crystal  case  functional  d_min(H_ads···S_surf), nonbonded [angstrom]  largest change in Si-N bond length on adsorption [angstrom]
SiH3(NMe2) adsorbed on a free monolayer of MoS2  coverage 0.72 per nm², intact  r2SCAN+rVV10  2.92  0.010